formula, space group, case, theory, result
triclinic CaPbBi2Mn4Al2O16, #1, (100) surface, r2SCAN+U+rVV10, surface energy 0.34 J/m2
Ta2NbAu2, I4/mmm, -, DFT-r2SCAN, shear modulus 71 GPa; Young's modulus 190 GPa
Sc3ZrN, Pm-3m, (111) surface, DFT-r2SCAN, surface energy 1.42 J/m2
monoclinic KBaPt3AuTl2In2, #6, -, DFT-PBEsol, net moment 0.00 μB/atom